Formula & Symmetry & System & Method & Remark & Result \\
\hline
a-Al$_2$O$_3$ (7.2 OH/nm²) & - & N atom (bonded to 2 C and Zr; accepting an H bond from O) of intact adsorbed ZrCp(NMe2)3, adsorption density 0.45 nm⁻² & r2SCAN ΔSCF on r2SCAN+rVV10 geometries & its lab check passed, but had no case like this; one small patch, and a learned potential made the glass; the surface is metastable, as it has a lower form; at best metastable, as a reacted form is lower; a bond of the surface opens & N 1s core-level binding energy (CLBE, from the surface's pre-adsorption vacuum level, aligned to one measured peak) 403.05 eV \\
In-Ga-Zn oxide (amorphous, 2:1:3 metal atomic ratio) & - & O atom (bonded to 3 In and 1 Zn; 2.61 Å from the defect) at an O vacancy holding one H (charge +1; as H on metal; the missing O was bonded to 3 In and 1 Zn; nearest metals In at 2.0 Å, In at 2.1 Å, Zn at 2.5 Å, In at 2.6 Å and Zn at 3.2 Å) & r2SCAN & such values missed their lab check; a learned potential made the glass & nuclear quadrupole coupling constant C_Q of ¹⁷O -3.11 MHz; EFG tensor asymmetry 0.07 \\
molybdenite (MoS$_2$) & P6$_3$/mmc & H interstitial defect ($\mathrm{H_{i}}$), net magnetization 0 μB (q = +1), 1 μB (q = 0) & r2SCAN & such energies were too low in their lab check & vertical photoionization energy for electron emission from charge state 0 0.92 eV; vertical PL energy, valence band hole captured by the defect at q = 0 0.07 eV \\
CH$_3$N(CH)CHCH* fragmentation step giving CH$_3$NCH* + C$_2$H$_2$* on a CoSi$_2$(110) slab with an Co/Si mixed termination & - & - & rev-vdW-DF2 & this method missed its lab check & transition-state energy relative to the adsorbed reactant 0.88 eV \\